Computed values

When a neutral Hf-on-Zr antisite in ordered Ba₀.₅Sr₀.₅Hf₀.₅Zr₀.₅O₃ (space group P4/mmm) (40-atom cell, from the pure elements) is calculated with PET-OMat-S (machine-learned potential), the formation energy E_f is -0.48 eV. When a neutral S-on-Ti antisite in TiMoS₄ (space group P-6m2) (24-atom cell, from the pure elements) is calculated with PET-MAD-S 1.6 (machine-learned potential) (remark: doubtful: it includes the strain energy of another functional's geometry), the formation energy E_f is 5.64 eV. We ran PBE+D3(BJ) on a neutral Zn vacancy in MgZnCl4 (space group P2/m) (24-atom cell, from the pure elements) and found that its formation energy E_f is 5.37 eV. When a neutral Sb-site vacancy (site 3 of 3) in ordered Ga₀.₅Al₀.₅As₀.₂₅Sb₀.₇₅ (space group R3m) (32-atom cell, from the pure elements) is calculated with DFT (PBEsol), the formation energy E_f is 2.96 eV. When a neutral Se-on-S antisite in CuAlSSe (space group Cm) (under -2.25% of biaxial strain in the (11-20) plane (on the ordered crystal's own axes), 36-atom cell, from the pure elements) is calculated with DFT (PBEsol) (remark: doubtful: it includes the strain energy of another functional's geometry), the formation energy E_f is 0.68 eV. When a neutral Mg-on-Si antisite in MgSiO₃ (space group C2/m) (30-atom cell, from the pure elements) is calculated with DFT (PBEsol), the formation energy E_f is 4.22 eV. When a neutral N-site vacancy (next to 1 B) in AlBN₂ (space group R3m) (28-atom cell, from the pure elements) is calculated with DFT (PBEsol), the formation energy E_f is 4.22 eV. When a neutral Si-site vacancy (next to 4 Hf and 4 Si) in ZrSi2-type HfSi₂ (30-atom cell, Si-rich) is calculated with WC (remark: doubtful: it includes the strain energy of another functional's geometry), the formation energy E_f is 1.78 eV. When a neutral Li interstitial in β-Si3N4 (space group P63/m) (28-atom cell, Si-rich) is calculated with rev-vdW-DF2 (remark: doubtful: it includes the strain energy of another functional's geometry), the formation energy E_f is 2.18 eV. When a neutral Ti vacancy (site 2 of 3) in TiSiO4 (space group P2) (36-atom cell, from the pure elements) is calculated with DFT (PBE), the formation energy E_f is 14.71 eV. We ran DFT (PBE) on a neutral Te-on-Sb antisite in a sheet of Sb₂Te₃ (35-atom cell, Te-rich) and found that its formation energy E_f is 0.78 eV. We ran r²SCAN+rVV10 on a neutral S-on-Sn antisite (next to 6 S) in Sn2S3Te (space group P3m1) (24-atom cell, from the pure elements) (remark: doubtful: it includes the strain energy of another functional's geometry) and found that its formation energy E_f is 3.24 eV. We ran DFT (r2SCAN) on a neutral Ni-site vacancy in CoNi (space group R-3m) (32-atom cell, Ni-rich) and found that its formation energy E_f is 1.71 eV. When a neutral O vacancy (site 3 of 4) in MgZn5O6 (space group R3) (24-atom cell, from the pure elements) is calculated with MACE-MPA-0 (machine-learned potential), the formation energy E_f is 4.79 eV. When a neutral Ta-on-vanadium antisite in TaVC (space group P3m1) (27-atom cell, from the pure elements) is calculated with DFT (r2SCAN), the formation energy E_f is -0.09 eV. When a neutral As-on-Ti antisite in Cu₄TiP₂As₂ (space group P4/mmm) (36-atom cell, from the pure elements) is calculated with DFT (LDA) (remark: doubtful: it includes the strain energy of another functional's geometry), the formation energy E_f is 3.51 eV.